Computed values

r2SCAN+rVV10 run on S2O5F2 (P-42_1c) finished: shear modulus G = 6 GPa, Young's modulus = 15 GPa
DFT-r2SCAN run on Ag2HgSnTe2S2 (C2) finished: shear modulus G = 14 GPa, Young's modulus = 37 GPa
DFT-r2SCAN run on behierite (tantalum borate) finished: shear modulus G = 171 GPa, Young's modulus = 432 GPa
DFT-r2SCAN run on Sc3TiO6 (P21/m) finished: shear modulus G = 67 GPa, Young's modulus = 179 GPa
DFT-r2SCAN run on Sr2VCl6 (P321) finished: shear modulus G = 10 GPa, Young's modulus = 27 GPa
r2SCAN+rVV10 run on SnSe3 (P2_1/m) finished: shear modulus G = 15 GPa, Young's modulus = 37 GPa
DFT-r2SCAN run on TiPt6Ga (P4/mmm) finished: shear modulus G = 91 GPa, Young's modulus = 242 GPa
DFT-r2SCAN run on LiSr2O2Cl (R-3m) finished: shear modulus G = 19 GPa, Young's modulus = 51 GPa
DFT-r2SCAN run on CsC4O3N2H4Br (P2_1/c) finished: shear modulus G = 7 GPa, Young's modulus = 17 GPa
DFT-r2SCAN run on Ca2Ni7AlP3 (I-4m2) finished: shear modulus G = 62 GPa, Young's modulus = 162 GPa
r2SCAN+rVV10 run on RhGa15Ge4Sb8Te4 (Cm) finished: shear modulus G = 26 GPa, Young's modulus = 68 GPa
DFT-r2SCAN run on Nb15MoB16 (Cmm2) finished: shear modulus G = 209 GPa, Young's modulus = 501 GPa
DFT-r2SCAN run on BaZnIn (Pnma) finished: shear modulus G = 16 GPa, Young's modulus = 41 GPa
DFT-r2SCAN run on MoMnB2 (Pmmn) finished: shear modulus G = 204 GPa, Young's modulus = 489 GPa
DFT-r2SCAN run on double perovskite Sr2CeIrO6 finished: shear modulus G = 54 GPa, Young's modulus = 144 GPa
r2SCAN+rVV10 run on Na4Ge2Se5 (P-1) finished: shear modulus G = 18 GPa, Young's modulus = 44 GPa
DFT-r2SCAN run on Cu8Ag (I4/mmm) finished: shear modulus G = 53 GPa, Young's modulus = 142 GPa
r2SCAN+rVV10 run on Ca2AlO4 (I4/mmm) finished: shear modulus G = 68 GPa, Young's modulus = 177 GPa
DFT-r2SCAN run on MnGa2 (P4/mmm) finished: shear modulus G = 47 GPa, Young's modulus = 116 GPa
r2SCAN+rVV10 run on NaCl·2H2O (P21/c) finished: shear modulus G = 8 GPa, Young's modulus = 22 GPa
r2SCAN+rVV10 run on Ni5AsSe2 (I4/mmm) finished: shear modulus G = 30 GPa, Young's modulus = 77 GPa
r2SCAN+D4 run on joséite-A (Bi4TeS2) finished: shear modulus G = 19 GPa, Young's modulus = 48 GPa
DFT-r2SCAN run on Y8Al7VO24 (P-1) finished: shear modulus G = 112 GPa, Young's modulus = 286 GPa
DFT-PBEsol run on Ca3HgN (Pm-3m) finished: shear modulus G = 36 GPa, Young's modulus = 88 GPa